First-principles data

TPSS predicts that tetragonal Cu-Co-Pt-Ni compound CuCo3PtNi3 (#115) (remark: doubtful: it includes the strain energy of another functional's geometry) has a formation energy from the elements of 0.02 eV atom⁻¹.
r2SCAN gives Ge4SSe3 (Pmmm) a formation energy from the elements of -0.13 eV atom⁻¹.